According to MS-PBEl, the TaPdZn2(110) surface in P4/mmm, #123 (t_film = 6.1 Å) (remark: doubtful: the k-mesh, or the interpolation on it, may be too coarse) has a D(E) averaged from about 0.2 eV below to about 0.2 eV above EF of 0.760 states/eV per atom.

According to r2SCAN meta-GGA, a (100) film of CaAu2GaAl (about 8 Å thick, with In for the outermost Al) has a D(E) averaged from about 0.2 eV below to about 0.2 eV above EF of 0.512 states/eV per atom.

According to DFT (PBEsol), the Y2Ni2Se(10-11) surface in R-3m, #166 (t_film = 13.4 Å) has a D(E) averaged from about 0.2 eV below to about 0.2 eV above EF of 0.826 states/eV per atom and a largest atomic spin magnetic moment of 0.010 Bohr magnetons.

According to r2SCAN meta-GGA, the TaRh4Al5(110) surface in P4/mmm, #123 (t_film = 8.3 Å) has a D(E) averaged from about 0.2 eV below to about 0.2 eV above EF of 0.458 states/eV per atom.